Calculated properties

compound	case	method	remark	change in the surface-normal dipole moment per cell on adsorption, positive if its positive end is on the vacuum side [e Å]	ΔZPE for adsorption [eV]	entropy change upon adsorption within the harmonic approximation, T = 250 °C, p = 1 bar [J/(mol K)]
a-SiO2 with an OH site density of 4.1 sites/nm²	SnCl4 adsorbed, 1.45 nm² supercell	r²SCAN+rVV10	one patch of a glass that a learned potential made; the slab has a lower form	-0.04	0.01	-159